Computed values

AsGa$_2$In$_3$P$_4$ in Imm2, orthorhombic was studied in r²SCAN, where its ΔH$_f$ equals -0.4 eV per atom.
Within PET-OMat-S (machine-learned potential), V6PtGa in Pm-3 is found to have a ΔH$_f$ of -0.3 eV per atom.
Ca$_2$H$_4$Pd in I4/mmm, tetragonal was studied in PET-MAD-S 1.6 (machine-learned potential), where its ΔH$_f$ equals -0.6 eV per atom.
BaHf$_2$O$_6$Sr in Imm2, orthorhombic was studied in PBEsol, where its ΔH$_f$ equals -3.4 eV per atom.
Bi4Sb2S3 in P-3m1 was studied in r2SCAN+D3(BJ), where its ΔH$_f$ equals -0.2 eV per atom.
Within SevenNet-0 (machine-learned potential), Ag$_4$Cu$_4$Ge in I4/mmm, tetragonal is found to have a ΔH$_f$ of 0.1 eV per atom.
GeO$_4$Ti in Cc, monoclinic was studied in r2SCAN+D3(BJ), where its ΔH$_f$ equals -2.4 eV per atom.
HfNi$_2$Pt$_4$Zr in I4/mmm, tetragonal was studied in r²SCAN, where its ΔH$_f$ equals -0.9 eV per atom.
wurtzite mercury sulfide in P6$_3$mc, hexagonal was studied in PET-MAD-S 1.6+D3(BJ) (machine-learned potential), where its ΔH$_f$ equals -0.3 eV per atom. In the lab, HgS (α (cinnabar), P3121) shows a formation enthalpy of -58.2 kJ/mol, or -0.302 eV/atom (298 K).
Within HSE06, BaLaPt$_2$Zn$_2$ in P$\bar{3}$m1, trigonal is found to have a ΔH$_f$ of -0.8 eV per atom.
Within HSE06, CuHfPdSn in F$\bar{4}$3m, cubic is found to have a ΔH$_f$ of -0.5 eV per atom.
Within HSE06+D3(BJ), HfSe$_6$Sn$_2$ in R$\bar{3}$, rhombohedral is found to have a ΔH$_f$ of -0.7 eV per atom.
Within PET-OMat-S (machine-learned potential), AsIn$_4$P$_2$Sb in P$\bar{4}$m2, tetragonal is found to have a ΔH$_f$ of -0.2 eV per atom.
Ge$_5$Pb$_3$ in Amm2, orthorhombic was studied in TPSS (remark: doubtful: it includes the strain energy of another functional's geometry), where its ΔH$_f$ equals 0.3 eV per atom.
VCrNi10 in C2/m was studied in N12, where its ΔH$_f$ equals -0.1 eV per atom.
BiCaCdK$_2$Sb in I2$_1$2$_1$2$_1$, orthorhombic was studied in optB88-vdW, where its ΔH$_f$ equals -0.7 eV per atom.